At the r2SCAN+rVV10 level, LaAl (space group Cmcm) shows an E_f of -0.47 eV atom⁻¹.
At the DFT-r2SCAN level, MnFe₂As (space group Fm-3m) shows an E_f of 0.09 eV atom⁻¹.
At the r2SCAN+rVV10 level, ZrTi₃Hg₅ (space group I4mm) shows an E_f of -0.16 eV atom⁻¹.
According to r2SCAN+rVV10, BiAlSeCl₄ (space group I-4) has an E_f of -1.41 eV atom⁻¹.
According to DFT-r2SCAN, RbNa₂As (space group Fm-3m) has an E_f of -0.47 eV atom⁻¹.
According to r2SCAN+rVV10, RaSCl₆ (space group R-3m) has an E_f of -1.25 eV atom⁻¹.
According to DFT-r2SCAN, PaIO₆ (space group R-3) has an E_f of -1.78 eV atom⁻¹.
At the DFT-r2SCAN level, Si5O(PO4)6 (space group R-3) shows an E_f of -2.60 eV atom⁻¹.